A pair made of O-site S and Zn-site Cu (S_O–Cu_Zn) in B4 ZnO (charge +1, spin 1, about Cs symmetry, nucleus: Cu with 3 O at 1.88 to 1.90 Å and 1 S at 2.24 Å, part of the defect and with the most spin) was studied in r2SCAN on HSE06 geometries (remark: not checked against measurements; another electronic state than HSE06's), where its ⁶³Cu quadrupole coupling constant C_Q equals -41.3 MHz.